Computed values

Q: What does DFT (PBEsol) give for HfZrGe2O8 (Cmmm)?
A: The enthalpy of formation is -2.54 eV/atom.

Q: What does r2SCAN meta-GGA give for Al4As3Sb (P3m1) (lattice parameters set to Ga4As3Sb values)?
A: The softest optical mode frequency at q = 0 (negative if unstable) is 50.04 cm-1.